DFT results

hexagonal Bi3Ca5O12 in #189 was studied in r2SCAN, where its intraband plasma frequency equals 1.85 eV, its root-mean-square Fermi velocity equals 3.74 ×10⁵ m/s, its ρ_0 × λ equals 57.8 ×10⁻¹⁶ Ω m², its smallest principal plasma frequency equals 1.39 eV, its maximum plasma frequency equals 2.53 eV and its product of bulk resistivity and mean free path (ρ_0λ) along the optimal axis equals 35.9 ×10⁻¹⁶ Ω m².
Within r2SCAN, tetragonal InZnCa6 in #139 is found to have an intraband plasma frequency of 3.33 eV, a root-mean-square Fermi velocity of 4.71 ×10⁵ m/s, a ρ_0 × λ of 22.8 ×10⁻¹⁶ Ω m², a smallest principal plasma frequency of 2.84 eV, a maximum plasma frequency of 4.14 eV and a product of bulk resistivity and mean free path (ρ_0λ) along the optimal axis of 15.7 ×10⁻¹⁶ Ω m².
Within r2SCAN, tetragonal Al8RhSc2 in #123 is found to have an intraband plasma frequency of 4.61 eV, a root-mean-square Fermi velocity of 7.04 ×10⁵ m/s, a ρ_0 × λ of 17.2 ×10⁻¹⁶ Ω m², a smallest principal plasma frequency of 3.47 eV, a maximum plasma frequency of 5.08 eV and a product of bulk resistivity and mean free path (ρ_0λ) along the optimal axis of 14.7 ×10⁻¹⁶ Ω m².
Within r2SCAN, orthorhombic AuPd3Ca3 in #63 is found to have an intraband plasma frequency of 3.44 eV, a root-mean-square Fermi velocity of 5.35 ×10⁵ m/s, a ρ_0 × λ of 23.4 ×10⁻¹⁶ Ω m², a smallest principal plasma frequency of 3.26 eV, a maximum plasma frequency of 3.67 eV and a product of bulk resistivity and mean free path (ρ_0λ) along the optimal axis of 20.4 ×10⁻¹⁶ Ω m².
Within r2SCAN, monoclinic SnInCa in #14 is found to have an intraband plasma frequency of 1.72 eV, a root-mean-square Fermi velocity of 4.23 ×10⁵ m/s, a ρ_0 × λ of 80.6 ×10⁻¹⁶ Ω m², a smallest principal plasma frequency of 1.13 eV, a maximum plasma frequency of 2.02 eV and a product of bulk resistivity and mean free path (ρ_0λ) along the optimal axis of 59.6 ×10⁻¹⁶ Ω m².
Within r2SCAN, VMnIrZn in F-43m is found to have an intraband plasma frequency of 5.21 eV, a root-mean-square Fermi velocity of 4.58 ×10⁵ m/s, a ρ_0 × λ of 8.57 ×10⁻¹⁶ Ω m² and a current spin polarization of 4 %.
orthorhombic Pt2CoSc3 in #65 was studied in r2SCAN, where its intraband plasma frequency equals 5.27 eV, its root-mean-square Fermi velocity equals 6.62 ×10⁵ m/s, its ρ_0 × λ equals 12.2 ×10⁻¹⁶ Ω m², its smallest principal plasma frequency equals 4.94 eV, its maximum plasma frequency equals 5.51 eV and its product of bulk resistivity and mean free path (ρ_0λ) along the optimal axis equals 11.3 ×10⁻¹⁶ Ω m².
CaPd2SbH in Cmcm was studied in r2SCAN, where its intraband plasma frequency equals 3.98 eV, its root-mean-square Fermi velocity equals 6.20 ×10⁵ m/s, its ρ_0 × λ equals 20.4 ×10⁻¹⁶ Ω m², its smallest principal plasma frequency equals 2.94 eV, its maximum plasma frequency equals 4.79 eV and its product of bulk resistivity and mean free path (ρ_0λ) along the optimal axis equals 15.2 ×10⁻¹⁶ Ω m².
Within r2SCAN, trigonal Rh9La3B2As in #164 is found to have an intraband plasma frequency of 2.61 eV, a root-mean-square Fermi velocity of 3.01 ×10⁵ m/s, a ρ_0 × λ of 29.3 ×10⁻¹⁶ Ω m², a smallest principal plasma frequency of 2.41 eV, a maximum plasma frequency of 2.71 eV and a product of bulk resistivity and mean free path (ρ_0λ) along the optimal axis of 28.7 ×10⁻¹⁶ Ω m².
Ti5Ta2Nb5 in C2/m was studied in r2SCAN, where its intraband plasma frequency equals 3.00 eV, its root-mean-square Fermi velocity equals 2.13 ×10⁵ m/s, its ρ_0 × λ equals 13.2 ×10⁻¹⁶ Ω m², its smallest principal plasma frequency equals 2.80 eV, its maximum plasma frequency equals 3.27 eV and its product of bulk resistivity and mean free path (ρ_0λ) along the optimal axis equals 12.2 ×10⁻¹⁶ Ω m².
Within r2SCAN, Ba5Ni in Cm is found to have an intraband plasma frequency of 0.67 eV, a root-mean-square Fermi velocity of 1.83 ×10⁵ m/s, a ρ_0 × λ of 218 ×10⁻¹⁶ Ω m², a smallest principal plasma frequency of 0.59 eV, a maximum plasma frequency of 0.73 eV and a product of bulk resistivity and mean free path (ρ_0λ) along the optimal axis of 193 ×10⁻¹⁶ Ω m².
monoclinic GaBa2AsN in #11 was studied in r2SCAN+rVV10, where its intraband plasma frequency equals 2.30 eV, its root-mean-square Fermi velocity equals 3.69 ×10⁵ m/s, its ρ_0 × λ equals 36.2 ×10⁻¹⁶ Ω m², its smallest principal plasma frequency equals 1.14 eV, its maximum plasma frequency equals 3.45 eV and its product of bulk resistivity and mean free path (ρ_0λ) along the optimal axis equals 16.5 ×10⁻¹⁶ Ω m².
orthorhombic Ca3Sb4 in #43 was studied in r2SCAN+rVV10, where its intraband plasma frequency equals 1.28 eV, its root-mean-square Fermi velocity equals 2.58 ×10⁵ m/s, its ρ_0 × λ equals 90.1 ×10⁻¹⁶ Ω m², its smallest principal plasma frequency equals 0.39 eV, its maximum plasma frequency equals 1.78 eV and its product of bulk resistivity and mean free path (ρ_0λ) along the optimal axis equals 46.0 ×10⁻¹⁶ Ω m².
Within r2SCAN, cubic InMn3C in #221 is found to have an intraband plasma frequency of 2.32 eV, a root-mean-square Fermi velocity of 2.48 ×10⁵ m/s and a ρ_0 × λ of 23.5 ×10⁻¹⁶ Ω m².
Within r2SCAN, orthorhombic Au5Li3 in #65 is found to have an intraband plasma frequency of 6.06 eV, a root-mean-square Fermi velocity of 9.85 ×10⁵ m/s, a ρ_0 × λ of 14.0 ×10⁻¹⁶ Ω m², a smallest principal plasma frequency of 5.53 eV, a maximum plasma frequency of 6.32 eV and a product of bulk resistivity and mean free path (ρ_0λ) along the optimal axis of 13.2 ×10⁻¹⁶ Ω m².
Within r2SCAN, orthorhombic Ga5Ir6Hf in #71 is found to have an intraband plasma frequency of 4.63 eV, a root-mean-square Fermi velocity of 6.73 ×10⁵ m/s, a ρ_0 × λ of 16.0 ×10⁻¹⁶ Ω m², a smallest principal plasma frequency of 3.28 eV, a maximum plasma frequency of 6.30 eV and a product of bulk resistivity and mean free path (ρ_0λ) along the optimal axis of 8.75 ×10⁻¹⁶ Ω m².